Computed values

1. YMoN3 in Cmcm: PBEsol CBM effective mass 0.74 m_e
2. Ga2BP3 in P3m1: revTPSS CBM effective mass 0.36 m_e
3. MgCdZnO3 in Imm2: optPBE-vdW CBM effective mass 0.19 m_e
4. Ba4BiCl5 in Immm: PBEsol (remark: doubtful) CBM effective mass 0.40 m_e
5. Sc3InAl2N6 in P-3m1: vdW-DF2 CBM effective mass 0.55 m_e
6. BiSbO4 in I41/a: r²SCAN+D3(BJ) CBM effective mass 0.73 m_e
7. NaAg3HfS4 in P-43m: AM05 CBM effective mass 0.31 m_e
8. NbVO5 in P4/nmm: LDA+U (remark: doubtful) CBM effective mass 0.96 m_e
9. CdAlSbS in R3m: r2SCAN CBM effective mass 0.16 m_e
10. Ge4MgSSe4 in R3m: r2SCAN CBM effective mass 0.31 m_e
11. Ba6BiSb2Br3 in C2/m: rev-vdW-DF2 (remark: doubtful) CBM effective mass 0.40 m_e
12. BiSeI in C2/m: LDA CBM effective mass 0.18 m_e
13. CaMgS2 in P4/mmm: PBEsol CBM effective mass 0.33 m_e
14. MgCd2ZnS4 in P-42m: PBEsol CBM effective mass 0.17 m_e
15. P2SSe2 in C2/m: r²SCAN+D3(BJ) (remark: doubtful) CBM effective mass 0.32 m_e
16. SrLuAgSe3 in Cmcm: LDA CBM effective mass 0.63 m_e